Simulation summary

When rhombohedral Mg₂Cd₃S₃Se₂ (space group R3m, No. 160) is calculated with PET-MAD-S 1.6+D3(BJ) (machine-learned potential), the lowest zone-centre optic mode frequency (negative when imaginary) is 26.92 cm^-1.
When monoclinic Ga₅P₂As₂Sb (space group C2, No. 5) is calculated with PBEsol, the lowest zone-centre optic mode frequency (negative when imaginary) is 82.35 cm^-1.
We ran PBEsol on orthorhombic V₂AuS₄ (space group Imm2, No. 44) and found that its lowest zone-centre optic mode frequency (negative when imaginary) is 68.63 cm^-1.
We ran PBEsol on rhombohedral Al₂B₂P₃Sb (space group R3m, No. 160) and found that its lowest zone-centre optic mode frequency (negative when imaginary) is 74.77 cm^-1.